Task: estimate the Eliashberg theory (on r2SCAN's linear response, with PBEsol's spin-orbit correction) result for HfTiN2 in #166.
Answer: linear specific heat coefficient γel (r2SCAN, incl. any SOC correction) 6.59 mJ/(mol K²), anisotropic Migdal–Eliashberg critical temperature Tc (r²SCAN, SOC-corrected where applicable) 11.5 K, λep 0.80, superconducting critical temperature Tc (isotropic Migdal–Eliashberg, r2SCAN, with any spin–orbit coupling correction) 10.6 K, relative spread of the superconducting gap over the Fermi surface (r2SCAN, with any SOC correction) 48 % and r2SCAN London penetration depth λL in the clean limit, including any SOC correction 38 nm

Q: What does r2SCAN+rVV10 give for CuCd2GaTe4 in #82 (temperature: 300)?
A: The lattice thermal conductivity along the most conductive direction at 300 K (BTE, r2SCAN) is 4.78 W/m·K, the mean κ_lat at 300 K with no phonon–isotope scattering (r2SCAN phonon BTE) is 4.68 W/m·K, the relative weight of four-phonon processes in the scattering of heat-conducting phonons at 300 K (r2SCAN Boltzmann transport) is 21.0 %, the κ-weighted median phonon MFP (r2SCAN, BTE, 300 K) is 157.2 nm, the aa component of the lattice thermal conductivity tensor at 300 K (BTE with r2SCAN force constants) is 4.78 W/m·K and the r2SCAN lattice thermal conductivity κL in the b direction at 300 K from the phonon Boltzmann equation is 4.78 W/m·K.

Task: estimate the r2SCAN result for Tm4S3 in R-3m.
Answer: electrical resistivity due to phonon scattering at 300 K in the direction of highest conductivity, calculated with r²SCAN 50.62 uOhm cm

Q: What does r2SCAN give for Al2GeSe in #122?
A: The net magnetic moment μ is 0.00 Bohr magnetons per atom.

Q: What does r2SCAN give for Bi4Ta2O11 in #2?
A: The mass density is 9.22 g/cm^3, the energy relative to competing phases is -2 meV/atom and the cohesive energy per atom is 5.41 eV/atom.
When Bi4Ta2O11 (phase not stated) is measured, the density is 9.306 g/cm³ (from XRD lattice parameters).

Q: What does HSE06 give for PbBiVO5 in #12?
A: The calculated min. direct gap is 3.93 eV.

Q: What does at 0 K, r2SCAN+rVV10 give for defect chalcopyrite CdAl2Te4?
A: The max. clamped EO coefficient rij is 4.48 pm/V, the largest n³r at constant strain is 86.0 pm/V and the best-direction ratio of clamped n³r to the dielectric constant along the field is 8.95 pm/V.

Q: What does r2SCAN give for CuMg4O5 in #139?
A: The lowest of the three principal plasma energies is 0.08 eV, the ratio of the second-largest to the largest principal plasma energy is 1, the α_sol (flat surface) is 71 %, the visible light transmittance of a film 10 nm thick is 97 %, the localized surface plasmon resonance quality factor −ε1/ε2 at 633 nm is 0.00 and the 633 nm reflectivity is 4 %.

Task: estimate the r2SCAN result for Na3BS3 in C2/c.
Answer: mass density 2.04 g/cm^3, energy relative to competing phases -64 meV/atom and cohesive energy per atom 3.74 eV/atom

Task: estimate the r2SCAN result for WGe2 (tungsten digermanide) in #139.
Answer: V/N 15.1 Å³ per atom

Q: What does r2SCAN+U give for Y3CoO6 in Cmc21?
A: The mass density is 5.28 g/cm^3 and the energy relative to competing phases is 28 meV/atom.

Q: What does r2SCAN+rVV10 give for LiMgAs in F-43m?
A: The E_form is -0.89 eV/atom.